Calculations on silver ruthenium oxide (Ag$_4$RuO$_5$) (#13) with r2SCAN meta-GGA yield an energy of formation of -0.4 eV/atom.
With r2SCAN+U, we obtain for lanthanum titanium oxide (LaTi$_3$O$_6$) (#9) a volume of 13 Å³/atom.
With r2SCAN meta-GGA, we obtain for Al2S3 (Cc) a shear modulus of 26 GPa and a Young's modulus of 63 GPa.
Calculations on YMn2Co intermetallic (R-3m) with r2SCAN meta-GGA (remark: the magnetic order is undecided) yield a largest atomic moment of 3.37 μB, a magnetisation of 0.00 T, a size of the spin polarisation at Fermi level of 0.00 % and a lead of parallel spins over the best other order of -42 meV per magnetic atom.
With r2SCAN meta-GGA, we obtain for lanthanum scandium germanide (La$_3$ScGe$_3$) (#9) a volume of 27 Å³/atom.
With r2SCAN+rVV10, we obtain for Zn2HfGeO6 (R3) a volume of 10 Å³/atom.
With r2SCAN meta-GGA, we obtain for the (311) surface of CaSc2O4 (Fd-3m) a surface energy of 1.4 J/m2.
Calculations on InAlNbSe5 (C2) with r2SCAN+rVV10 yield a density of 5.05 g/cm³, an energy above competing phases of 34 meV/atom and a cohesive energy of 4.21 eV/atom.